DFT results

DFT (PBEsol) predicts that a nickel-for-copper substitution (Ni_Cu) (site 3 of 4) in rhombohedral Ag2Cu4Al (R3m) (6.25% Ni-doped) has an electronic DOS in a window of about ±0.4 eV centered on the Fermi energy of 0.316 states/eV per atom.